Calculated properties

TiSrO3 (Pm-3m, no. 221), decohesion between adjacent (111) planes, cubic perovskite, one atomic plane's atoms partitioned between the two cleaved sides, outermost O on one side and Sr plus O on the other
functional: PBEsol on rescaled r2SCAN geometries
remark: not checked against measurements; in r2SCAN the structure is unstable, or nearly so, even before it's strained; this cut was chosen for its relaxed work, and a flat one may break fewer bonds
maximum traction under rigid separation (estimated at the r2SCAN peak-traction opening): 33.8 GPa

SiC (P63mc, no. 186), decohesion between adjacent (01-12) planes, 4H polytype, a corrugated cut whose sides interlock by 0.10 Å, with C outermost on one side and Si on the other
functional: PBEsol on rescaled r2SCAN geometries
remark: not checked against measurements; may be of another magnetic state
maximum traction under rigid separation (estimated at the r2SCAN peak-traction opening): 67.7 GPa